Q: What does r²SCAN give for MoO8V2 (Cmm2) (uniaxially strained by -1.5% along [100])?
A: The longest Mo bond length in the first coordination shell is 1.904 Å and the average lateral strain is 0.674 %.

Task: estimate the r²SCAN result for Mo2NiPt (Pmm2).
Answer: longest Mo bond length in the first coordination shell 2.837 Å

Q: What does r²SCAN give for Mo3Ti4 (Cm) (pressure: 10 GPa)?
A: The longest Mo bond length in the first coordination shell is 3.272 Å and the (V − V0)/V0 is -5.454 %.

Q: What does r²SCAN give for Co4MoNi2W (Cmmm) ((010) in-plane biaxial strain of +2.4%)?
A: The longest Mo bond length in the first coordination shell is 2.613 Å and the out-of-plane strain normal to (010) is -2.839 %.

Q: What does r2SCAN+rVV10 give for HfMoSe8Sn2 (C2/m) ((010) in-plane biaxial strain of -0.75%)?
A: The longest Mo bond length in the first coordination shell is 2.605 Å and the out-of-plane strain normal to (010) is 0.379 %.

Task: estimate the r2SCAN+rVV10 result for W2Mo2Se3Te5 (Cm) (at 4 GPa).
Answer: longest Mo bond length in the first coordination shell 2.703 Å and (V − V0)/V0 -7.373 %

Q: What does r²SCAN give for MoNbSi (Pnma)?
A: The longest Mo bond length in the first coordination shell is 3.029 Å.

Task: estimate the r²SCAN result for TaMo2W3Al2 (C2) (-0.5% biaxial strain in the (001) plane).
Answer: longest Mo bond length in the first coordination shell 3.079 Å and out-of-plane strain normal to (001) 0.277 %